- hydroxylated ZrO2(-111) in the monoclinic phase, with 4.5 bridging OH/nm², MoO2Cl2 adsorbed on a full inhibitor layer of aniline (bound by aniline + OH* → C6H6N* + H2O; 2.3 per nm²), 1.33 nm² supercell: optB88-vdW//r2SCAN+rVV10 (remark: not checked against measurements) ΔE_ads for the molecularly adsorbed state (negative = stable) -2.00 eV
- TiN(100) (clean surface), tetrakis(dimethylamido)hafnium adsorbed on a full inhibitor layer of butanethiol (bound by BuSH → C4H9S* + ½ H2; 5.6 per nm²), less one molecule per cell,, 1.78 nm² supercell: optB88-vdW//r2SCAN+rVV10 (remark: not checked against measurements; its electronic state is in doubt; the reference layer relaxed to a lower form) ΔE_ads for the molecularly adsorbed state (negative = stable) -0.84 eV
- amorphous HfO2 with 6.7 OH per nm², dimethylbis(methylcyclopentadienyl)hafnium adsorbed on a full inhibitor layer of butanethiol (bound by BuSH + OH* → C4H9S* + H2O; 3.3 per nm²), less one molecule per cell,, 1.19 nm² cell: optB88-vdW//r2SCAN+rVV10 (remark: not checked against measurements; one patch of a glass that a learned potential made) ΔE_ads for the molecularly adsorbed state (negative = stable) -1.17 eV
- amorphous Al2O3 with 7.2 OH/nm², Mo(CO)6 adsorbed on a full inhibitor layer of hexanethiol (bound by HexSH + OH* → C6H13S* + H2O; 4.5 per nm²), less one molecule per cell,, 1.11 nm² supercell: rev-vdW-DF2//r2SCAN+rVV10 (remark: not checked against measurements; one patch of a glass that a learned potential made; the slab has a lower form) ΔE_ads for the molecularly adsorbed state (negative = stable) -0.46 eV
- amorphous Si3N4, surface groups: 4.3 NH2/nm² + 4.3 NH/nm², (1,3-cyclohexadiene)(p-cymene)ruthenium adsorbed on a full inhibitor layer of acetylacetone (enol) (bound by Hacac + NH2* → C5H7O2* + NH3; 3.4 per nm²), less one molecule per cell,, 1.16 nm² supercell: r2SCAN+rVV10 (remark: not checked against measurements; crowded by its periodic images; one patch of a glass that a learned potential made; the slab has a lower form) ΔE_ads for the molecularly adsorbed state (negative = stable) -0.87 eV
- amorphous SiO2 with 4.1 OH/nm², MoCl5 adsorbed on a full inhibitor layer of (tert-butyl)(dimethylamino)dimethylsilane (bound by SiMe2(tBu)(NMe2) + H* → SiC6H15* + C2H7N; 2.1 per nm²), less one molecule per cell,, 1.45 nm² supercell: r2SCAN+rVV10 (remark: not checked against measurements; one patch of a glass that a learned potential made; the slab has a lower form) ΔE_ads for the molecularly adsorbed state (negative = stable) -0.78 eV
- pristine W(110), HfCl4 adsorbed on a full inhibitor layer of (dimethylamino)dimethyl(octyl)silane (bound by SiMe2(nOct)(NMe2) → SiC11H26N* + CH3*; 1.3 per nm²), 1.48 nm² supercell: optB88-vdW//r2SCAN+rVV10 (remark: not checked against measurements; it binds more strongly between the inhibitors) ΔE_ads for the molecularly adsorbed state (negative = stable) -0.76 eV
- pristine Ru(0001), HfCl4 adsorbed on a full inhibitor layer of hexanethiol (bound by HexSH → C6H13S* + ½ H2; 5.7 per nm²), less one molecule per cell,, 1.57 nm² supercell: rev-vdW-DF2//r2SCAN+rVV10 (remark: not checked against measurements) ΔE_ads for the molecularly adsorbed state (negative = stable) -0.45 eV
- pristine Cu(111), N,N-dimethylaniline adsorbed, 0.88 nm² supercell: rev-vdW-DF2//r2SCAN+rVV10 (remark: this method missed its lab check on desorption) ΔE_ads for the molecularly adsorbed state (negative = stable) -0.96 eV
- pristine Mo(110), MoOCl4 adsorbed on a full inhibitor layer of (dimethylamino)trimethylsilane (bound by SiMe3(NMe2) → SiC5H14N* + ½ H2; 2.0 per nm²), 1.54 nm² supercell: optB88-vdW//r2SCAN+rVV10 (remark: not checked against measurements; the inhibitors move aside, over an unknown barrier) ΔE_ads for the molecularly adsorbed state (negative = stable) -3.08 eV